## Rb3V2Br9(10-11) surface [P63/mmc], terminated by Br over Rb
r²SCAN+U+rVV10 results
local magnetic moment of the topmost V atoms: 1.80 μB

## PtGaCrO6 [P42nm], (100) surface, ending in 3 O over PtGaCr
r2SCAN results
local magnetic moment of the topmost Cr atoms: 0.08 μB

## Fe8Pt(100) surface [I4/mmm], terminated by 3 Fe over Fe2Pt
r2SCAN results
local magnetic moment of the topmost Fe atoms: 3.15 μB
local magnetic moment of the topmost Pt atoms: 0.51 μB

## βII-Li2MnSiO4(110) surface, terminated by Mn over O
r²SCAN+U results
local magnetic moment of the topmost Mn atoms: 3.96 μB